Simulation summary

amorphous SiO2 with 4.1 OH per nm², dicarbonyl(cyclopentadienyl)(ethyl)ruthenium adsorbed on a full inhibitor layer of acetic acid (bound by AcOH + OH* → C2H3O2* + H2O; 3.4 per nm²), less one molecule per cell,, 1.45 nm² cell by HSE06-D3(BJ)//r2SCAN+rVV10 (remark: not checked against measurements; one patch of a glass that a learned potential made; the slab has a lower form) -> E<sub>ads</sub> of the molecule (negative = bound) -0.74 eV
amorphous MoO<sub>3</sub> with 4.1 OH/nm² (model of the native oxide on Mo), reaction Ru(tmm)(CO)3 → Ru(tmm)(CO)2* + CO (Ru(tmm)(CO)3 = tricarbonyl(trimethylenemethane)ruthenium) at a full inhibitor layer of (dimethylamino)trimethylsilane (bound by SiMe3(NMe2) + H* → SiC3H9* + C2H7N; 2.7 per nm²), surface cell area 1.46 nm² by optB88-vdW//r2SCAN+rVV10 (remark: not checked against measurements; one patch of a glass that a learned potential made) -> change in transition-state energy due to the inhibitor (inhibited − uninhibited, most favorable site on each) 0.80 eV
bare Ru(10-10), reaction Ru(EtCp)2 → C14H17Ru* + H* (by C-H scission; Ru(EtCp)2 = bis(ethylcyclopentadienyl)ruthenium), 0.92 nm² cell, gas at 10 Pa by transition-state theory on optB88-vdW//r2SCAN+rVV10 (remark: r2SCAN+rVV10 missed its lab check on sticking probabilities; assumes that the H is carried off; crowded by its periodic images; its electronic state is in doubt; r2SCAN+rVV10's magnetism here may be an artefact; the adsorbed molecule has a nearly broken bond) -> lg(r<sub>net</sub> / s⁻¹) per site, competing pathways excluded, T = 150 °C 4.2, lg(r<sub>net</sub> / s⁻¹) per site, competing pathways excluded, T = 250 °C 4.1, lg(r<sub>net</sub> / s⁻¹) per site, competing pathways excluded, T = 350 °C 4.1, lg(r<sub>net</sub> / s⁻¹) per site, competing pathways excluded, T = 450 °C 4.1
O-terminated TiN(111) with 1 ML O on the sites of the next N layer and H on 1/3 of the O atoms, reaction O-H* + Mo(NtBu)2(NMe2)2 → O-Mo(NtBu)2(NMe2)* + HNMe2 (with further changes of bonds; Mo(NtBu)2(NMe2)2 = bis(tert-butylimido)bis(dimethylamido)molybdenum), surface cell area 1.62 nm² by optB88-vdW//r2SCAN+rVV10 (remark: not checked against measurements; a structure isn't fully relaxed; other bonds change too) -> reaction energy with the products still adsorbed, referenced to the separated reactants -2.77 eV, desorption energy of the gaseous by-product 0.77 eV
amorphous HfO2 with 6.7 OH per nm², reaction O-H* + Si2H6 → O-SiH2(SiH3)* + H2, 1.19 nm² cell by ωB97M-V//r2SCAN+rVV10 (remark: not checked against measurements; one patch of a glass that a learned potential made) -> reaction energy with the products still adsorbed, referenced to the separated reactants -0.57 eV, reaction energy to the fully separated products, referenced to the separated reactants -0.44 eV, desorption energy of the gaseous by-product 0.13 eV
bare W(110) surface, reaction MoO2(acac)2 → C10H13MoO6* + H* (by C-H scission; MoO2(acac)2 = bis(acetylacetonato)dioxomolybdenum) at a full inhibitor layer of acetylacetone (enol) (bound by Hacac → C5H7O2* + ½ H2; 2.7 per nm²), less one molecule per cell,, cell footprint 1.48 nm², gas pressure set to 10 Pa by transition-state theory on optB88-vdW//r2SCAN+rVV10 (remark: not checked against measurements; with estimated vibrations) -> activation energy of the reaction from the adsorbed state, from the local Arrhenius slope at 250 °C 0.48 eV, lg(k/s⁻¹) for the reaction starting from the adsorbed state, 250 °C 8.5, log10(k<sub>rev</sub>/s⁻¹) at 250 °C 8.3, base-10 logarithm of the reactive sticking coefficient, 250 °C 0.0
bare Mo(110) surface, inhibitor layer of 1-hexene (bound by BuCHCH2 → BuCHCH2*), surface cell area 1.54 nm² by r2SCAN+rVV10 (remark: this method missed its lab check on layers' densities and losses; another form of the layer is likelier) -> ΔE per molecule added, θ = 0 → 0.7 nm⁻² -2.40 eV
hexagonal-phase La<sub>2</sub>O<sub>3</sub>(0001) hydroxylated to 10.0 OH groups/nm², tricarbonyl(trimethylenemethane)ruthenium adsorbed on a full inhibitor layer of aniline (bound by aniline + OH* → C6H6N* + H2O; 3.3 per nm²), surface cell area 1.20 nm² by transition-state theory on rev-vdW-DF2//r2SCAN+rVV10 (remark: not checked against measurements; the slab has a lower form; the surface has many forms, and lower ones may exist; with estimated vibrations) -> molecular desorption activation energy from the local Arrhenius slope at 250 °C 0.52 eV, log10 of the rate constant for non-dissociative desorption in s⁻¹ at 150 °C 11.4, log10 of the rate constant for non-dissociative desorption in s⁻¹ at 250 °C 12.6